Task: estimate the ωB97X-D3(BJ) result for the abstraction Zn(CH3)2(g) + Cl(g) → Zn(CH2)(CH3)(g) + HCl(g).
Answer: Hirshfeld charge q(Zn) in the first product 0.46 e, length of the newly formed Cl–H bond in the second product 1.28 Å, MBO of the newly formed Cl–H bond in product 2 0.99 and Hirshfeld (stockholder) charge on the second product's Cl atom -0.13 e